Crystal	Space group	Case	Functional	Remark	Isotropic HFCC for lanthanum-139 [MHz]	Lanthanum-139 axial hyperfine parameter b (with A∥ = a + 2b) [MHz]
hexagonal La2O3	P-3m1	vacancy of O, charge -2, spin 1, on the O site with 4 La at a mean 2.39 Å, about C3v symmetry, nucleus: La with 7 O at 2.37 to 2.77 Å, 6.02 Å from the atom with the most spin	r2SCAN on HSE06 geometries	hardly checked against measurements for such a metal; the orbital term is left out, and may be large; the isotropic part lacks core polarization	-65.6	-6.01